First-principles data

AlAs$_{2}$In(11$\bar{2}$0) surface in R3m
functional: r²SCAN+rVV10
surface energy: 0.77 J m⁻²

Ge$_{2}$Pd$_{5}$ in C2/c
functional: DFT-r2SCAN
E$_{f}$: -0.43 eV per atom

BaBe$_{4}$N$_{12}$Sr$_{9}$Ti$_{2}$ in P2$_{1}$/m
functional: DFT-HSE06
calculated VBM–CBM gap: 1.55 eV

Nb$_{2}$Se(001) surface in P4/ncc
functional: r²SCAN+rVV10
surface energy: 0.21 J m⁻²

Cr5B3 in I4/mcm
functional: DFT-r2SCAN
magnetic moment: 0.00 μ_B/atom

NaBa8Al12SbO24 in Pm-3m
functional: DFT-r2SCAN
incompressibility: 93 GPa

Nb3GaSi5 in Cmcm, (010) surface
functional: DFT-r2SCAN
surface energy: 1.56 J m⁻²

MgN$_{4}$NbSc$_{2}$ in Cmmm, hafnium dissolved at low concentration
functional: DFT-r2SCAN
ΔH$_{sol}$(Hf): -3.77 eV
hafnium solution energy E$_{sol}$ at saturation: -0.24 eV
change in supercell volume due to one Hf atom: 3.0 Å3

Y5Mg24 in I-43m
functional: DFT-r2SCAN
V/N: 24.5 Å³ per atom

GeO$_{2}$ in I4$_{1}$/amd
functional: DFT-r2SCAN
incompressibility: 200 GPa
experimental value: GeO2 (argutite, P42/mnm): bulk modulus 258 GPa (isothermal)

S$_{3}$ScSi in C2/m
functional: DFT-r2SCAN
V/N: 22.3 Å³ per atom

BeMgN$_{2}$O$_{3}$Si$_{2}$ in P6$_{3}$/mmc
functional: DFT-r2SCAN
magnetic moment: 0.00 μ_B/atom

Co$_{2}$HfTa$_{3}$(100) surface in Fmm2, non-spin-polarized
functional: DFT-r2SCAN
surface energy: 2.74 J m⁻²

F$_{2}$Nb$_{5}$S$_{8}$ in R3m
functional: r²SCAN+rVV10
incompressibility: 40 GPa

AuDyS$_{2}$ in R$\bar{3}$m
functional: DFT-HSE06
calculated density: 6.54 g/cc

Hf$_{2}$N$_{3}$Tl in P2$_{1}$/m
functional: DFT-r2SCAN
V/N: 15.8 Å³ per atom

Ru$_{4}$Sc$_{3}$W(11$\bar{2}$0) surface in R$\bar{3}$m
functional: DFT-r2SCAN
surface energy: 2.39 J m⁻²

GaSbSe in Pbam
functional: r²SCAN+D4
magnetic moment: 0.00 μ_B/atom

Cs$_{2}$O$_{4}$W in Pnma, start: r²SCAN
functional: GW (G₀W₀@r²SCAN)
calculated VBM–CBM gap: 7.47 eV

Ir$_{2}$O$_{6}$Ta in P4$_{2}$/mnm
functional: DFT-r2SCAN
G: 91 GPa
tensile modulus: 246 GPa

Bi$_{4}$Se$_{5}$Te in P2/m
functional: HSE06 with spin-orbit coupling
difference between the direct and fundamental band gaps (HSE06+SOC): 0.00 eV
HSE06 band gap reduction due to spin-orbit coupling: 0.83 eV

Ag$_{2}$CdCu$_{2}$MgSi$_{2}$Te$_{8}$ in P1
functional: r²SCAN+rVV10
E$_{f}$: -0.26 eV per atom

F$_{3}$Li$_{7}$O$_{2}$ in I4/mmm
functional: DFT-HSE06
calculated lowest direct bandgap: 7.18 eV

HfTi3Sn8O16 in C222
functional: DFT-HSE06
calculated lowest direct bandgap: 2.07 eV